{"formula": "CdHg2Te3", "sg": "I-4m2", "case": "(100) surface, 4.6 Å film", "xc": "HISS", "ionization potential [eV]": 5.81}
{"formula": "IrSiTe", "sg": "P21/c", "case": "(100) surface, 11.5 Å film", "xc": "PBEsol", "ionization potential [eV]": 5.09}
{"formula": "Cs2LiSb (010)", "sg": "Cmcm", "case": "film thickness 21.8 Å", "xc": "PBEsol", "ionization potential [eV]": 2.59}
{"formula": "LiSrP", "sg": "P63/mmc", "case": "(11-20) surface, 6.5 Å film", "xc": "AM05", "ionization potential [eV]": 3.00}
{"formula": "InGaSb2 (110)", "sg": "Pmc2_1", "case": "film thickness 7.7 Å", "xc": "HSE06", "ionization potential [eV]": 4.94}
{"formula": "KCl2 (010)", "sg": "C2/m", "case": "film thickness 8.6 Å", "xc": "HSE06", "ionization potential [eV]": 6.81}
{"formula": "Ba2CdZnO2S2", "sg": "P3m1", "case": "(11-20) surface, 8.2 Å film", "xc": "r²SCAN+rVV10", "ionization potential [eV]": 4.59}
{"formula": "CdZn2S2Se", "sg": "R3m", "case": "(11-20) surface, 9.8 Å film", "xc": "PBEsol", "ionization potential [eV]": 5.74}
{"formula": "Ga2TeS", "sg": "P6_3mc", "case": "2D slab, 4-layer slab", "xc": "HISS+SOC", "remark": "doubtful", "ionization potential [eV]": 3.62}
{"formula": "Hf2Pt3S7Se3", "case": "neutral platinum-on-hafnium antisite (next to 1 S and 5 Se) in a sheet, calculated in a cell of 30 atoms", "xc": "r²SCAN", "remark": "doubtful", "ionization potential [eV]": 5.88}
{"formula": "ZnInNO", "sg": "Pca21", "case": "(100) surface, 8.8 Å film", "xc": "SOGGA", "ionization potential [eV]": 5.30}
{"formula": "magnesium germanium nitride (MgGeN2)", "sg": "I-42d", "case": "(110) face, film thickness 5.0 Å", "xc": "rMS-RPBEl", "ionization potential [eV]": 4.92}
{"formula": "CaMgP (100)", "sg": "I4/mmm", "case": "film thickness 4.1 Å", "xc": "r²SCAN+D4", "ionization potential [eV]": 3.08}
{"formula": "Ba6PtS5 (010)", "sg": "C2/m", "case": "film thickness 20.1 Å", "xc": "PBEsol", "ionization potential [eV]": 3.98}
{"formula": "Al5P2AsSb2 (100)", "sg": "Imm2", "case": "film thickness 6.1 Å", "xc": "r²SCAN", "ionization potential [eV]": 5.36}
{"formula": "Cs2SiH6 (11-20)", "sg": "P-3m1", "case": "film thickness 5.7 Å", "xc": "r²SCAN", "ionization potential [eV]": 3.48}